First-principles data

hydroxylated monoclinic HfO2(001) surface with a bridging OH density of 7.6 nm⁻², reaction O-H* + AlMe2Cl → O-AlMeCl* + CH4 (first ligand exchange), surface cell area 1.06 nm²; transition-state theory on r2SCAN+rVV10 (remark: this method missed its lab check on barriers); base-10 logarithm of the rate constant (s⁻¹) at 100 °C, with the adsorbed state as the initial state: 8.4; base-10 logarithm of the rate constant (s⁻¹) at 200 °C, with the adsorbed state as the initial state: 9.3; base-10 logarithm of the rate constant (s⁻¹) at 300 °C, with the adsorbed state as the initial state: 9.9; base-10 logarithm of the rate constant (s⁻¹) at 400 °C, with the adsorbed state as the initial state: 10.3
bare Rh(111), reaction NMe2* + H* → HNMe2 (ligand's removal by adsorbed hydrogen; following HNMe2 → NMe2* + H*), 0.99 nm² cell; transition-state theory on rev-vdW-DF2//r2SCAN+rVV10 (remark: not checked against measurements; a higher saddle may lie on the way; its electronic state is in doubt; r2SCAN+rVV10's magnetism here may be an artefact; the products lie above the transition state); log10 of k in 1/s for the activated step at a temperature of 100 °C: 0.0; log10 of k in 1/s for the activated step at a temperature of 200 °C: 3.0; log10 of k in 1/s for the activated step at a temperature of 300 °C: 5.0; log10 of k in 1/s for the activated step at a temperature of 400 °C: 6.4
clean strained Si(001)-(2×1), ε∥ = +1.5%, reaction P (adatom) + Si (top layer) → P (top layer) + Si (adatom) (an adatom's exchange into the top layer), surface cell area 2.44 nm²; transition-state theory on r2SCAN+rVV10 (remark: not checked against measurements; a bare dimer is flat rather than buckled in some state; on this stretched face a flat dimer may be lower); log10 of k in 1/s for the activated step at a temperature of 400 °C: 5.1; log10 of k in 1/s for the activated step at a temperature of 600 °C: 6.9; log10 of k in 1/s for the activated step at a temperature of 800 °C: 8.1; log10 of k in 1/s for the activated step at a temperature of 1000 °C: 8.8
H/Si(110) surface, H-covered everywhere but the reaction site, reaction SnCl2(g) → SnCl2* (addition to dangling bonds; the Sn atom bridges the two sites) at two bonded surface atoms (bare Si and bare Si), surface cell area 1.25 nm²; transition-state theory on r2SCAN+rVV10 (remark: this method missed its lab check on barriers; a barrierless path may exist; a lower path may exist); base-10 logarithm of the rate constant (s⁻¹) at 400 °C, with the adsorbed state as the initial state: 11.0; base-10 logarithm of the rate constant (s⁻¹) at 600 °C, with the adsorbed state as the initial state: 11.4; base-10 logarithm of the rate constant (s⁻¹) at 800 °C, with the adsorbed state as the initial state: 11.6; base-10 logarithm of the rate constant (s⁻¹) at 1000 °C, with the adsorbed state as the initial state: 11.7
H-passivated Si(001)-2×1, except at the reaction site, with a single As atom in the closest non-bonded top-layer site of the same type, reaction Cl* + H* → HCl(g) (recombinative desorption) at the two atoms of one dimer (Si-Cl and Si-H), As without H, 2.36 nm² supercell; transition-state theory on HSE06-D3(BJ)//r2SCAN+rVV10 (remark: r2SCAN+rVV10 missed its lab check on barriers; the products lie above the transition state; the saddle may be that of another motion); log10 of k in 1/s for the activated step at a temperature of 400 °C: -5.6; log10 of k in 1/s for the activated step at a temperature of 600 °C: -0.9; log10 of k in 1/s for the activated step at a temperature of 800 °C: 2.0; log10 of k in 1/s for the activated step at a temperature of 1000 °C: 4.1
F-covered Mo(110) (3.6 F atoms per nm² on the terrace), etch step *MoO2F + *F → MoO2F2(g) (the Mo is an adatom, and takes F from the terrace), surface unit cell of 1.12 nm²; transition-state theory on r2SCAN+rVV10 (remark: not checked against measurements; the products lie above the transition state); log10 of the rate constant of crossing the barrier in s⁻¹ from the start of the path, 25 °C: 0.0; log10 of the rate constant of crossing the barrier in s⁻¹ from the start of the path, 250 °C: 5.5; log10 of the rate constant of crossing the barrier in s⁻¹ from the start of the path, 600 °C: 8.4
hydroxylated (101) surface of α-cristobalite SiO2, 4.9 OH nm⁻², all single silanols, reaction O-HfCl3* + H2O2 → O-HfCl2(OOH)* + HCl (co-reactant's ligand exchange; following O-H* + HfCl4 → O-HfCl3* + HCl; the grafted Hf is bonded to one O and one OH of the surface), surface cell area 1.63 nm²; transition-state theory on rev-vdW-DF2//r2SCAN+rVV10 (remark: r2SCAN+rVV10 missed its lab check on barriers; the products lie above the transition state); base-10 logarithm of the rate constant (s⁻¹) at 300 °C, with the adsorbed state as the initial state: 5.6; base-10 logarithm of the rate constant (s⁻¹) at 400 °C, with the adsorbed state as the initial state: 6.5
H-covered Si0.75Ge0.25(001)-2×1, strained to the lattice of Si (−1.0%), reaction H* + H* → H2(g) (recombinative desorption) at the two atoms of one dimer (Si-H and Ge-H), 2.36 nm² cell; transition-state theory on ωB97M-V//r2SCAN+rVV10 with a CCSD(T) cluster correction (remark: r2SCAN+rVV10 missed its lab check on barriers; a higher saddle may lie on the way; one random arrangement of the alloy; other bonds change too; the surface rearranged as it relaxed); log10 of k in 1/s for the activated step at a temperature of 400 °C: -5.0; log10 of k in 1/s for the activated step at a temperature of 600 °C: -0.7; log10 of k in 1/s for the activated step at a temperature of 800 °C: 1.9; log10 of k in 1/s for the activated step at a temperature of 1000 °C: 3.8
(2×1)-reconstructed Si0.5Ge0.5(100) surface with each dimer atom terminated by one hydrogen atom, etch step (*Ge)(*GeH)(*Si)Si(OH) + H2O(g) + H2O(g) → (*GeH)(*Si)Si(OH)2 + *GeH + H2O(g) (H2O breaking the Si-Ge back bond, with a second H2O as the proton's relay), target Si bound before the step to O at 1.66 Å, another Si at 2.36 Å and two Ge neighbours at 2.40 and 2.47 Å, 2.40 Å bond severed, in-plane cell area 1.22 nm²; transition-state theory on HSE06-D3(BJ)//r2SCAN+rVV10 (remark: r2SCAN+rVV10 missed its lab check on barriers; one random arrangement of the alloy); log10 of the forward rate constant (s⁻¹) at 25 °C, starting from the adsorbed reactant: -15.2; log10 of the forward rate constant (s⁻¹) at 250 °C, starting from the adsorbed reactant: -4.1; log10 of the forward rate constant (s⁻¹) at 600 °C, starting from the adsorbed reactant: 1.8
clean GaN(10-10), reaction AlCl3(g) → AlCl2* + Cl* (dissociative adsorption; AlCl2 goes to the N atom and Cl to the Ga atom) at two top atoms that surface each other across a trough (bare Ga and bare N), 1.32 nm² cell; transition-state theory on r2SCAN+rVV10 (remark: this method missed its lab check on barriers); base-10 logarithm of the rate constant (s⁻¹) at 700 °C, with the adsorbed state as the initial state: 10.9; base-10 logarithm of the rate constant (s⁻¹) at 900 °C, with the adsorbed state as the initial state: 11.1; base-10 logarithm of the rate constant (s⁻¹) at 1100 °C, with the adsorbed state as the initial state: 11.3
AlOF in amorphous form, ligand transfer F* + AlCl(CH3)2 → Cl* + AlF(CH3)2, which hands Cl to a top Al atom (originally bonded to 4 F and 2 O), surface unit cell of 1.39 nm²; transition-state theory on HSE06-D3(BJ)//r2SCAN+rVV10 (remark: r2SCAN+rVV10 missed its lab check on barriers; a higher saddle may lie on the way; a lower path may exist; one site of one small amorphous model; the barrier may be largely the molecule's release from another site; the products lie above the transition state; the starting site has a lower form); base-10 logarithm of the forward rate constant in s⁻¹ at 150 °C, with the adsorbed state as the initial state: -8.5; base-10 logarithm of the forward rate constant in s⁻¹ at 250 °C, with the adsorbed state as the initial state: -4.5; base-10 logarithm of the forward rate constant in s⁻¹ at 350 °C, with the adsorbed state as the initial state: -1.9
NH2/NH-terminated β-Si3N4(0001) (6.0 NH2 nm⁻², 6.0 NH nm⁻²), reaction N-Si(SiCl3)Cl2* + NH3 → N-Si(SiCl3)Cl(NH2)* + HCl (co-reactant's ligand exchange; following N-H* + Si2Cl6 → N-Si(SiCl3)Cl2* + HCl; the grafted Si is bonded to one NH of the surface; SiCl3 = trichlorosilyl), surface cell area 1.50 nm²; transition-state theory on ωB97M-V//r2SCAN+rVV10 with a CCSD(T) cluster correction (remark: r2SCAN+rVV10 missed its lab check on barriers; the products lie above the transition state; the saddle may be that of another motion); base-10 logarithm of the rate constant (s⁻¹) at 300 °C, with the adsorbed state as the initial state: 9.5; base-10 logarithm of the rate constant (s⁻¹) at 400 °C, with the adsorbed state as the initial state: 10.2
Cl-covered Co(0001) (1.2 Cl atoms per nm² on the terrace), etch step *CoCl + *Cl → CoCl2(g) (the Co is an adatom, and takes Cl from the terrace), surface unit cell of 0.84 nm²; transition-state theory on RPBE//r2SCAN+rVV10 (remark: not checked against measurements; a higher saddle may lie on the way; the products lie above the transition state); log10 of the rate constant of the barrier-crossing step at 25 °C, with k in s⁻¹: 3.6; log10 of the rate constant of the barrier-crossing step at 250 °C, with k in s⁻¹: 7.5; log10 of the rate constant of the barrier-crossing step at 600 °C, with k in s⁻¹: 9.7
otherwise H-covered Ge(001)-2×1, strained by −3.0% in its plane, reaction Cl* + H* → HCl(g) (recombinative desorption; both atoms leave one Ge atom) with both atoms from the first of two neighbouring top atoms that aren't dimerised (GeH-Cl and GeH-H), 2.41 nm² cell; transition-state theory on rev-vdW-DF2//r2SCAN+rVV10 (remark: r2SCAN+rVV10 missed its lab check on barriers); log10 of k in 1/s for the activated step at a temperature of 300 °C: 0.3; log10 of k in 1/s for the activated step at a temperature of 400 °C: 2.4; log10 of k in 1/s for the activated step at a temperature of 500 °C: 3.8
bare GaN(11-20) surface, reaction In (adatom) + Ga (top layer) → In (top layer) + Ga (adatom) (an adatom's exchange into the top layer), surface cell area 1.14 nm²; transition-state theory on HSE06-D3(BJ)//r2SCAN+rVV10 (remark: not checked against measurements; its electronic state is in doubt); log10 of k in 1/s for the activated step at a temperature of 700 °C: 0.9; log10 of k in 1/s for the activated step at a temperature of 900 °C: 2.9; log10 of k in 1/s for the activated step at a temperature of 1100 °C: 4.4
4H-SiC(11-20) that is otherwise covered with H, reaction Br* + H* → HBr(g) (recombinative desorption) at two bonded surface atoms (Si-Br and C-H), surface cell area 1.07 nm²; transition-state theory on RPBE//r2SCAN+rVV10 (remark: r2SCAN+rVV10 missed its lab check on barriers; the products lie above the transition state; the saddle may be that of another motion); log10 of k in 1/s for the activated step at a temperature of 1100 °C: 3.0; log10 of k in 1/s for the activated step at a temperature of 1350 °C: 4.8; log10 of k in 1/s for the activated step at a temperature of 1600 °C: 6.2